- tetragonal BTO, based on the r2SCAN crystal structure: evGW0 calculated band gap 3.72 eV; vs lab value: band gap = 3.3 eV (n-type)
- CsPoF$_6$ [R-3m]: r²SCAN electron density of states mass 4.6 m_e, effective density of conduction states at 300 K 2.5e+20 per cm³, distance to the next conduction band of its spin 0.03 eV, hole mass 45 m_e, hole density of states mass 26 m_e, effective density of valence states at 300 K 3.3e+21 per cm³
- MnSnO4 [Cmmm]: r²SCAN+U rms displacement along one axis at 0 K (Mn) 0.034 Å, rms displacement along one axis at 0 K (Sn) 0.029 Å, rms displacement along one axis at 0 K (O) 0.053 Å
- Tl$_3$Ce$_3$NpSe$_8$ [R-3m]: r²SCAN+rVV10 shifted to the HSE06 gap refractive index at long wavelengths 2.48, electronic permittivity 6.14, refractive index at 589 nm 2.47, birefringence at long wavelengths 0.129, birefringence at 589 nm 0.051, onset of direct absorption at 1 per μm 1.66 eV
- KSn$_4$(PO$_4$)$_3$ [R3c], calculated at 300 K: r²SCAN four phonon percent of heat carrying phonons scattering 13, tunnelling percent of conductivity 22
- Ca$_2$Mg(CO$_3$)$_3$ [P31c], calculated at 300 K: r²SCAN frequency below which heat is carried in 100 nm grains (90%) 211 cm-1
- Ti$_3$MoSn$_2$ [Cmmm]: r²SCAN Neel temperature 75 K, Curie Weiss temperature 61 K
- heterosite ferric phosphate: r²SCAN+SOC orbital moments (spins along a, Fe) 0.015 μB, orbital moments (spins along c, Fe) 0.016 μB